At the MACE-MPA-0 (machine-learned potential) level, N substituting for O in Bi2O2S (space group I4/mmm) (1 in 10) shows a substitution energy E_sub of 4.03 eV. According to MACE-MPA-0 (machine-learned potential), InGa2B2P5 (space group I-4m2) has a bulk modulus B of 87 GPa. At the HSE06@PBE level, AlN (space group Fm-3m) shows a computed band-gap energy of 5.98 eV. Experiment gives AlN (hexagonal, P63mc) a band gap of 6.0 eV. At the RPBE level, a neutral N monovacancy (next to 3 Hf and 3 Ta) in trigonal ordered HfTa0.5Nb0.5N2 (space group P3m1) (32 atoms per supercell) shows an electronic DOS in a window of about ±0.4 eV centered on the Fermi energy of 0.303 states/eV per atom. According to SevenNet-0 (machine-learned potential), Ti3Co2NiSi2Ge (space group Pm) has an E_form of -0.79 eV atom⁻¹. According to GGA-PBEsol, a neutral Si vacancy (next to 2 Ge and 2 Si) in SiGe (space group Cm) (30-atom cell) has an average outward movement of the atoms coordinating the defect site of -0.353 angstrom and a maximum host-atom displacement Δr_max of 0.405 angstrom. At the r²SCAN level, Th4Al7Zn (space group Cmm2) (close pair) shows a closest separation of the Zn atom pair of 2.828 angstrom. At the GGA-PBEsol level, a monoclinic ordered Mg0.8Zn0.2O(1 0 0) slab (space group C2/m) (d_slab = 4.3 Å) shows a mean nearest-neighbour distance of 1.860 angstrom, a slab thickness d between the centres of the outermost atoms of 3.355 angstrom and a minimum atomic pair distance r_min of 1.812 angstrom. According to r²SCAN, tetragonal Ba2YCu3O8 (space group P4/mmm) has a cell length a of 3.884 angstrom and a unit-cell edge length c of 11.42 angstrom. According to LAK, a neutral P interstitial in InP (space group I-4m2) (under -1.5% of biaxial strain in the (001) plane, 32-atom cell) has a computed largest eigenvalue gap in the neighborhood of the Fermi level of 1.308 eV and a computed energy gap between occupied and unoccupied states of 0.000 eV. In the lab, undoped InP (sphalerite, F-43m) shows a band gap of 1.35 eV (at Γ). According to HSEsol, a monoclinic ordered Zr0.5Ti0.5O2(0 0 1) slab (space group P2/c) (d_slab = 10.3 Å) has an ionisation energy of 7.27 eV. According to GFN1-xTB (tight binding), rhombohedral MoSi7C8 (space group R3m) has an electronic DOS in a window of about ±0.4 eV centered on the Fermi energy of 0.124 states/eV per atom.